Simulation summary

[PBEsol] Ba1 F4 Hg1 (space group P4/mmm) (remark: doubtful: two programs disagree under PBEsol): extinction coefficient κ (λ = 193 nm) = 0.469